First-principles data

Ti2N [P42/mnm], Pd migration by the vacancy mechanism, on Ti's site, paired with a vacancy of Ti | optB86b-vdW on r2SCAN geometries (remark: the same calculation in r2SCAN missed its lab check) | activation energy for diffusion with a frozen-in vacancy concentration 1.67 eV
RuSi [Pm-3m], Ni_Si defect, rich limits set by the pure elements or spontaneous vacancies, ignoring other compounds | PBEsol on r2SCAN geometries (remark: not checked against measurements; may not be converged with the cell's size) | heat of solution of bulk nickel at the Ru-rich limit 0.19 eV | heat of solution of bulk nickel at the Si-rich limit 1.11 eV
m-HfO2, Pd_Hf defect, charge +2, spin 1, about C1 symmetry, nucleus: Hf with 7 O at 2.02 to 2.29 Å, 2.29 Å from the atom with the most spin | HSE06 (remark: hardly checked against measurements for such a metal; the isotropic part lacks core polarization) | smallest-magnitude principal value of the ¹⁷⁷Hf hyperfine tensor -13.2 MHz | ¹⁷⁷Hf HFC principal value A_ii (second largest in magnitude) -14.1 MHz | ¹⁷⁷Hf A-tensor eigenvalue of largest magnitude -15.0 MHz
GaN(10-10) with OH and H coadsorbed one per site on all first-layer Ga and N atoms respectively, band of the torsion of OH bonded to Ga (5 modes per cell), 1.0 nm² cell | r2SCAN+rVV10 | intensity-weighted harmonic frequency ΣI_iω_i/ΣI_i 497 cm^-1 | ν̃_harm with H replaced by ²H 364 cm^-1
p(2×2)-O on Ru(0001) at a quarter monolayer in hcp hollows, gain peak (mostly the antisymmetric C-H stretch of CH3 bonded to N; the higher in wavenumber of 2 such) in the infrared difference spectrum (after less before, reacting groups only, field normal to the surface, 20 cm-1 line width) of the step Hf(NMe2)4 → Hf(NMe2)3* + NMe2*, 1.0 nm² cell | r2SCAN+rVV10 (remark: not checked against measurements; the product may have lower forms) | gain in integrated IR intensity per cell, taken as that of one line of matching height 4.9 km/mol
amorphous In-Ga-Zn oxide (In:Ga:Zn = 2:1:1), In atom (bonded to 6 O; 3.18 Å from the defect) at an O vacancy with one H 2.6 Å away (charge -1; as H on metal; the missing O was bonded to 1 In, 1 Ga and 2 Zn; the metals nearest to the vacant site are Ga at 1.6 Å, In at 1.7 Å, Zn at 2.2 Å, Zn at 2.3 Å and Zn at 3.6 Å) | r2SCAN (remark: not checked against measurements; a learned potential made the glass; metals trap two of the electrons, and in HSE06 such forms are almost never as stable as charge +1; without the cell's charged background, about 0.2 eV higher per unit of positive charge; with the core hole its sign may differ) | initial-state contribution to the In 1s binding energy shift from the average over In atoms in the defect-free film 0.30 eV | defect-induced initial-state shift in the In 1s binding energy of the same atom 0.09 eV
amorphous In-Zn oxide (In:Zn = 1:1), O atom (bonded to 2 In and 1 Zn; 3.76 Å from the defect) at an O vacancy (charge +2; the missing O was bonded to 2 In and 2 Zn; nearest metals In at 2.1 Å, In at 2.2 Å, Zn at 2.4 Å, Zn at 2.7 Å and Zn at 3.3 Å) | LAK on r2SCAN geometries (remark: such values missed their lab check; a learned potential made the glass) | ¹⁷O quadrupolar coupling constant C_Q 4.95 MHz
theta-Al2O3, Ga_Al-N_O pair, in its lowest form at each charge | HSE06 (remark: not checked against measurements) | P_min (q = -1, E_F at VBM), lowest principal value of the elastic dipole tensor P_ij (P > 0 for expansion) 6.4 eV | intermediate principal value of the elastic dipole tensor (positive = expansive) for charge state -1, Fermi level at the VBM 7.6 eV | P_1 in the -1 charge state for E_F = E_v (elastic dipole principal values ordered P_1 ≥ P_2 ≥ P_3, positive for dilatation of the crystal) 8.7 eV